Simulation summary

According to r2SCAN, a neutral Rh vacancy in Ca2RhIn3 [P63/mmc] (36-atom cell) has a density of states within about 0.4 eV of the Fermi level of 0.481 states/eV per atom.
At the HSE06 level, a substitutional In impurity at the Ir site (In_Ir) in cubic Ir3V [Pm-3m, No. 221] (1 in 24) shows a density of states within about 0.4 eV of the Fermi level of 0.385 states/eV per atom.
At the vdW-DF-cx level, a substitutional Au impurity at the vanadium site (Au_V) in trigonal CV2 [P-3m1, No. 164] (1 in 18) shows a density of states within about 0.4 eV of the Fermi level of 0.580 states/eV per atom.
According to HSE06, a substitutional Zn impurity at the Al site (ZnAl) in AlFe2B2 MAB phase (10% Zn) has a density of states within about 0.4 eV of the Fermi level of 0.184 states/eV per atom, a spin polarisation near the Fermi level of -11.81 %, a net spin moment of the cell of 31.21 μB and a largest spin moment on one atom of 1.824 μB.
At the r2SCAN level, Pd4SnPb [Pmn21] shows a density of states within about 0.4 eV of the Fermi level of 0.379 states/eV per atom.
According to PBEsol, a substitutional W impurity at the Ti site (WTi) in trigonal IrTiSc [P31m, No. 157] (1 in 9) has a density of states within about 0.4 eV of the Fermi level of 1.004 states/eV per atom.
According to AM05, a neutral Ti antisite on the Sn site (TiSn) in hexagonal SnTiScN [P6_3mc, No. 186] (32-atom cell) has a density of states within about 0.4 eV of the Fermi level of 0.588 states/eV per atom.
According to HSE06, orthorhombic Cd9YCe2 [Immm, No. 71] has a density of states within about 0.4 eV of the Fermi level of 0.277 states/eV per atom, a spin polarisation near the Fermi level of 2.25 % and a largest spin moment on one atom of 0.993 μB.
According to optB88-vdW, monoclinic ordered Hf0.5Ti0.5TaO4 [Cm, No. 8] has a density of states within about 0.4 eV of the Fermi level of 0.270 states/eV per atom.
According to mBEEF, In substituting for Sn (site 2 of 2) in ZrNbSn2S8 [Pm] (1 in 8) has a density of states within about 0.4 eV of the Fermi level of 0.193 states/eV per atom.
According to r2SCAN, neutral O at an interstitial site (O_i) in tetragonal Bi2La7SbN2 [I4/mmm, No. 139] (24-atom cell) has a density of states within about 0.4 eV of the Fermi level of 0.641 states/eV per atom.
According to mTASK, Ag2TeSe4 [Pbam] has a density of states within about 0.4 eV of the Fermi level of 0.382 states/eV per atom.